compound  symmetry  system  theory  remark  result
Sn9TiO20  C2/m  substitutional antimony on the tin site (Sb_Sn), lattice site 4i, frac. coords [0.4, 0, 0.9]  HSE06  -  transition level above valence band (+1/0) 3.25 eV; transition level below conduction band (+1/0) 0.02 eV
PdBa2F6(100) surface  Cmce  outermost layer half a plane of Pd, subsurface 2 F, from the bulk band edges  HSE06  -  ionization potential 8.38 eV
delafossite ScCuO2(01-15) surface  R-3m  outermost layer half a plane of Cu, subsurface ScO2, from the bulk band edges  r²SCAN  -  electron affinity 2.09 eV
RuTaSb  F-43m  antimony monovacancy (V_Sb), in the growth environment that most promotes this defect  r2SCAN with HSE06 band edges  further charges may be stable  formation energy with Fermi level at valence band top (charge +1) 4.31 eV; formation energy with Fermi level at valence band top (charge 0) 5.09 eV; formation energy with Fermi level at valence band top (charge -1) 5.97 eV; formation energy with Fermi level at valence band top (charge -2) 6.99 eV